Calculated properties

crystal & space group & functional & result \\
\hline
CaSr₂Te₃ & P3̄m1 & SOGGA & minimum optical phonon frequency ω_min at the Γ point (imaginary modes negative) 67.32 1/cm; average high-frequency dielectric constant 6.612; static refractive index n(0) averaged over directions 2.571; linear birefringence (e-ray index minus o-ray index) 0.003 \\
TiSrBaS₄ & P2₁/m & r2SCAN meta-GGA & minimum optical phonon frequency ω_min at the Γ point (imaginary modes negative) -27.90 1/cm; average high-frequency dielectric constant 4.771; static refractive index n(0) averaged over directions 2.184 \\